Calculations on SF4(ads) on a-SiO2, OH site density 4.1 /nm² (coverage 0.69 per nm², intact) with ωB97M-V//r2SCAN+rVV10 (remark: the same calculation in r2SCAN+rVV10 missed its lab check; one small patch, and a learned potential made the glass; the surface is metastable, as it has a lower form) yield an E_slab+ads − E_slab − E_ads,free of -0.61 eV.